Ti2NbC2 (C2/c) was studied in r2SCAN meta-GGA, where its interband ε2 (0.5 eV) equals 39, its interband ε2 (0.75 eV) equals 27, its interband ε2 (1 eV) equals 23, its interband ε2 (1.25 eV) equals 20, its interband ε2 (1.5 eV) equals 20 and its interband ε2 (2 eV) equals 17.
Within r2SCAN+U, Ba2La2Cu2Ti2O11 (#123) is found to have a mean Bader charge (Ba) of 1.59 e, a mean Bader charge (La) of 2.15 e, a mean Bader charge (Cu) of 1.10 e, a mean Bader charge (Ti) of 2.36 e and a mean Bader charge (O) of -1.31 e.
TmZn3 (#62) was studied in r2SCAN meta-GGA, where its mean Bader basin volume (Tm) equals 16.2 Å³ and its mean Bader basin volume (Zn) equals 17.8 Å³.
ScPtGaGe (#36) was studied in r2SCAN meta-GGA, where its mean interband ε2 from 800 to 2500 nm equals 27.
Y6MoSb2 (#189) was studied in r2SCAN+rVV10, where its magnetisation equals 0.034 T and its spin polarisation at Fermi level equals -18 %.
La2RuPdC (#123) was studied in r2SCAN meta-GGA, where its field gradient Vzz (La) equals -27.0 ×10²¹ V/m², its field gradient's asymmetry (La) equals 0.30, its quadrupole coupling size (La) equals 134 MHz, its highest NQR line (La) equals 28.5 MHz, its field gradient Vzz (Ru) equals -33.0 ×10²¹ V/m² and its field gradient's asymmetry (Ru) equals 0.00.
Within r2SCAN meta-GGA, CuMgP2O7 (#2) is found to have an elastic constant (C45) of -0.1 GPa, an elastic constant (C46) of 0.2 GPa and an elastic constant (C56) of 0.6 GPa.
Ca3(SeO4)(TeO3)2 (#4) was studied in r2SCAN meta-GGA, where its hole mass (along b) equals 3.5 m_e, its hole mass (at 5° from the normal to the ab plane) equals 9.5 m_e and its hole mass (at 5° from a) equals 30 m_e.
NbOF3 (#19) was studied in r2SCAN meta-GGA, where its quadrupole coupling size (O) equals 1.12 MHz and its highest NQR line (O) equals 0.329 MHz.
Within r2SCAN meta-GGA, Ba2BiAmO6 (C2/m) is found to have a mean electron effective mass of 3.10 m_e.
Within r2SCAN+rVV10, C10H10Br4 (#14) is found to have a distance to the next valence band of 0.00 eV.
Within r2SCAN with spin–orbit coupling, Pd2SnO6 (#12) is found to have a valence spin splitting of 0.00 meV, a valence spin splitting coefficient α of 0.00 eV Å, a conduction spin splitting of 0.00 meV and a conduction spin splitting coefficient α of 0.00 eV Å.